First-principles data

Y2Ru2CP2 (C2/m, #12) by r2SCAN → carbon electric field gradient (Vzz) -2.72 ×10²¹ V/m², C-site field-gradient asymmetry parameter 0.19, phosphorus electric field gradient (Vzz) 3.73 ×10²¹ V/m², P-site field-gradient asymmetry parameter 0.44